Q: What does r²SCAN give for Ta migration by the vacancy mechanism in VN (space group P-6m2) (on V's site, paired with a vacancy of V) (remark: this method missed its lab check)?
A: The activation energy of diffusion at a fixed vacancy concentration is 2.50 eV.